With HSE06, we obtain for sulfur on the oxygen site neighboring gallium on the silicon site (SO–GaSi) in α-quartz silica (charge +2, spin 1/2, about C1 symmetry, nucleus: S with 1 O at 1.58 Å and 1 Si at 2.35 Å, part of the defect and with the most spin) (remark: the sign means little, as η is near 1) a quadrupole coupling constant (QCC) eQV_zz/h for sulfur-33 of -36.0 MHz and an EFG asymmetry parameter η of 0.96.